1. Cd$_{4}$Ta$_{2}$O$_{9}$ (cadmium tantalum oxide) (P-3c1): r²SCAN calculated energy gap 2.8 eV
2. Gd$_{3}$Si$_{6}$N$_{11}$ (P4bm): HSE06 calculated energy gap 4.1 eV
3. HgTi$_{15}$O$_{32}$ (mercury titanium oxide) (C2/m), spin-unpolarized: r2SCANh calculated energy gap 1.4 eV
4. ZrTaN (zirconium tantalum nitride) (P4/mmm): r²SCAN calculated energy gap 0.0 eV
5. Li$_{3}$LaSb$_{2}$ (lithium lanthanum antimonide) (P-3m1), start: r²SCAN: GW (G₀W₀@r2SCAN) calculated energy gap 0.4 eV
6. Tl2MgTe2 (Ibam): HSE06 with spin-orbit coupling calculated energy gap 1.5 eV
7. SnF$_{2}$ (tin fluoride) (Pbcn): HSE06 calculated energy gap 3.9 eV
8. Al$_{5}$LiAs$_{4}$Se$_{2}$ (Pmc2$_{1}$): r2SCAN+rVV10 calculated energy gap 2.2 eV